formula, symmetry, system, method, remark, result
initially clean monoclinic HfO₂(1̄11) with 6.9 O per nm² each replaced by 2 Br, -, "removal of one surface atom as HfBr4(g), 1.31 nm² slab cell", HSE06//r2SCAN+rVV10, "not checked against measurements; a rebuilt layer, which a real surface needn't reach; an upper bound", "removal energy at the easiest site found, with any ligands taken from the surface -0.62 eV"
H-terminated Si(111) with one H per top-layer Si atom, -, "etch step (*Si)GeCl3 + Cl2(g) → *SiCl + GeCl4(g) (Cl2 breaking the last Ge-Si back bond), 1.15 nm² slab cell", ωB97M-V//r2SCAN+rVV10, not checked against measurements, "adsorption energy E_ads prior to reaction, with negative values for exothermic adsorption -0.30 eV; energy of reaction between the separated reactants and the separated products -2.54 eV"
tetragonal CuAl₂, #140, "randomly distributed H interstitials, 2.9 defects per 100 lattice sites", DFT (PBEsol), -, crystallographic density Dx 4.45 g cm⁻³; volume change relative to the perfect crystal with the same number of lattice sites (uncertainty at least 0.5 percentage points) 0.9 %
monoclinic InGaZnO₄, #10, "substitutional Ir impurity at the Ga site, Ga and Zn ordered in rows, charge +3, spin 1/2, about Cs symmetry, nucleus: Ga with 4 O at 1.85 to 1.94 Å, 3.24 Å from the atom with the most spin", HSE06 hybrid DFT, -, ⁶⁹Ga quadrupole coupling constant 16.7 MHz; asymmetry parameter η 0.53; integrated spin magnetization in the atom's Voronoi volume 0.000 electrons
reaction of Ir(acac)2* with O* to form Ir(CH₃C(O)CC(CH₃)O)(acac)* and OH* on the Ir(111) surface, -, acac: acetylacetonate, harmonic transition-state theory on RPBE//rev-vdW-DF2, "the barrier may be too low, as DFT didn't follow the whole path", "log₁₀(k1/s⁻¹), forward step, per site with θ = 1 for each adsorbed reactant, T = 200 °C -6.3; log₁₀(k1/s⁻¹), forward step, per site with θ = 1 for each adsorbed reactant, T = 300 °C -3.1; log₁₀(k1/s⁻¹), forward step, per site with θ = 1 for each adsorbed reactant, T = 400 °C -0.9; log10(k_rev/s⁻¹) at 300 °C, per site at unit coverages -6.3"
OH-terminated amorphous SiO₂ (4.1 OH/nm²), -, "reaction O-H* + Hf(NEtMe)4 → O-Hf(NEtMe)3* + HNEtMe (first ligand exchange), in-plane supercell area 1.45 nm²", RPBE//r2SCAN+rVV10, not checked against measurements; one patch of a glass that a learned potential made, "E_ads of the unreacted molecule (negative = bound) 0.49 eV; E(separated products) − E(separated reactants) -1.16 eV; ΔE_rxn from the separated reactants to the adsorbed products, prior to desorption -0.08 eV; desorption energy of the gas-phase product -1.08 eV"
bare Ru(0001), -, "C atom (bonded to 3 H and C; one of 3 alike) of intact adsorbed tBuNH2, coverage 0.99 per nm²", RPBE ΔSCF on r2SCAN+rVV10 geometries, "its lab check passed, but had no case like this", "C 1s binding energy (referenced to the Fermi level, calibrated to one measured line) 284.64 eV"
sulfur at the coherent interface between copper (111) and bilayer hexagonal BN, -, "areal solute density 1/0.66 nm⁻², commensurate 1:1 surface cells, θ = 0°, ε(BN) = 0.7%, 0.7%", r2SCAN+rVV10, "not checked against measurements; an idealized interface, with no sites tried inside the BN; includes a transfer of charge that parted faces wouldn't have", "solute free-surface segregation energy, BN fracture surface vs bulk Cu substitutional site (negative if favourable) 1.75 eV"
aqueous acid–base equilibrium C₁₀H₉N₂⁺ ⇌ H⁺ + C₁₀H₈N₂, -, "ligand, in any protonation state: 2,2′-bipyridine", ωB97M-V/SMD//B3LYP-D4 with 12 explicit outer waters plus a DLPNO-CCSD(T) correction found without them, the method's mean absolute error on like measurements is 1.0 log units; a structure keeps a stray imaginary mode, "dissociation constant (pKa, 25 °C) 4.0"
"clean Si(001)-2×1, with its top two layers of Ge", -, "reaction Si2H6(g) → Si2H5* + H* (dissociative adsorption) at the two atoms of one dimer (bare Ge and bare Ge), 2.36 nm² cell", rev-vdW-DF2//r2SCAN+rVV10, r2SCAN+rVV10 missed its lab check on barriers, "surface reaction barrier from the adsorbed reactant, E_act 0.63 eV; transition-state energy relative to the separated reactants 0.15 eV; activation energy for the back reaction 1.54 eV; max(Ej − Ei) over all states i and later states j of the reaction path 0.63 eV"
beta-Si₃N₄, #176, "Ge-O pair (Ge_Si–Oᵢ), charge -1, spin 1/2, about C1 symmetry, nucleus: Si with 1 O at 1.76 Å and 4 N at 1.77 to 1.90 Å, 1.76 Å from the atom with the most spin", HSE06 hybrid DFT, this charge is never the stable one; the isotropic part lacks core polarization, eigenvalue of A(²⁹Si) closest to zero 28.0 MHz; middle principal silicon-29 HFC value by magnitude 29.5 MHz; largest-magnitude principal value of the ²⁹Si hyperfine tensor 29.9 MHz
Ge-doped monoclinic ZrO₂ (P21/c) with 6.25% of cation sites substituted, -, "epitaxial constraint: polar phase (001), biaxial strain -2%, orientation of lowest energy for this phase, 1 SQS, Zr₃₀Ge₂O₆₄", r2SCAN+rVV10, -, lattice parameter β of the monoclinic cell 97.5 degrees; volume per cation 34.09 Å3; mean biaxial stress (tension positive) -6.2 GPa